## MgCu2SiS2Se2 (#42)
r²SCAN results
remark: without LO-TO splitting
highest zone-center phonon frequency: 467 cm-1

## Ca4Bi6O13 (Amm2), at 20 GPa
MACE-MPA-0+D3(BJ) (machine-learned potential) results
remark: without LO-TO splitting
highest zone-center phonon frequency: 790 cm-1

## CsMgSbBr6 (#149), P = 6 GPa
r²SCAN results
remark: without LO-TO splitting
highest zone-center phonon frequency: 293 cm-1

## WMoRuNi intermetallic (#25)
MACE-MPA-0 (machine-learned potential) results
remark: without LO-TO splitting
highest zone-center phonon frequency: 180 cm-1